Simulation summary

Compound, Space group, Case, Method, γ_surf [J/m2]
Ba24FeSn7O40, "C2, No. 5", (22-1) facet, r2SCAN, 0.62
Hf2CAs, "P6_3/mmc, No. 194", (10-10) facet, PBEsol, 1.64
Cu2ZnSnSe3S, "P1, No. 1", (100) facet, r2SCAN, 0.44
Ta3Se4, "P6_3/m, No. 176", (41-50) facet, r2SCAN, 0.72
Mg2Ir5ZnB2, "P4/mbm, No. 127", (100) facet, r2SCAN, 2.22
YCu9Sn2, "P4/mbm, No. 127", (111) facet, r2SCAN, 1.40
Hf5ZrC4, "C2/m, No. 12", (11-2) facet, r2SCAN, 1.87
Ti5Nb2Mo5, C2/m, (310) surface, r2SCAN, 2.55